1. Zn_6 on Si(100)-(2×1) fully terminated by H at one H per dimer atom, most stable cluster geometry obtained, surface reaction not included: rev-vdW-DF2 (remark: the same calculation in r2SCAN+rVV10 missed its lab check; another search's cluster is lower in this method; a larger cell may hold a lower, longer shape; rests on an intact structure that is metastable against reacting with the surface) −E_form per atom of the adsorbed cluster, relative to isolated adatoms (positive = stable) 0.12 eV, E_detach (one atom to an isolated adatom) 0.00 eV, formation energy per metal atom (reference: bulk metal) 0.83 eV, mean adsorption energy per atom relative to free atoms (positive = exothermic) 0.27 eV, ΔE of fission into supported clusters of size 4 and 2 0.28 eV, ΔE of fission into supported clusters of size 3 and 3 0.10 eV
2. zinc cluster (n = 5) on a bare theta-phase TaN(0001) substrate with an tantalum-terminated surface, most stable cluster geometry obtained, surface reaction not included: DFT (PBEsol) (remark: the same calculation in r2SCAN+rVV10 missed its lab check; a larger cell may hold a lower, longer shape) −E_form per atom of the adsorbed cluster, relative to isolated adatoms (positive = stable) 0.05 eV, E_detach (one atom to an isolated adatom) 0.23 eV, formation energy per metal atom (reference: bulk metal) -0.53 eV, mean adsorption energy per atom relative to free atoms (positive = exothermic) 2.12 eV, ΔE of fission into supported clusters of size 3 and 2 0.30 eV
3. Nb_6 cluster on the clean GaAs(110) surface, most stable cluster geometry obtained, surface reaction not included: r2SCAN+rVV10 (remark: this method missed its lab check; an atom lies within the surface; a larger cell may hold a lower, longer shape; rests on an intact structure that is metastable against reacting with the surface) −E_form per atom of the adsorbed cluster, relative to isolated adatoms (positive = stable) 1.06 eV, E_detach (one atom to an isolated adatom) 0.93 eV, formation energy per metal atom (reference: bulk metal) 1.43 eV, mean adsorption energy per atom relative to free atoms (positive = exothermic) 5.33 eV, ΔE of fission into supported clusters of size 4 and 2 1.99 eV, ΔE of fission into supported clusters of size 3 and 3 -0.76 eV
4. a 4-atom Ag cluster on β-Si3N4(10-10) with 4.5 NH2 and 4.5 NH per nm², lowest form found, unreacted with the surface: rev-vdW-DF2 (remark: the same calculation in r2SCAN+rVV10 missed its lab check) −E_form per atom of the adsorbed cluster, relative to isolated adatoms (positive = stable) 1.25 eV, formation energy per metal atom (reference: bulk metal) 0.98 eV, mean adsorption energy per atom relative to free atoms (positive = exothermic) 1.79 eV, ΔE of fission into supported clusters of size 2 and 2 0.63 eV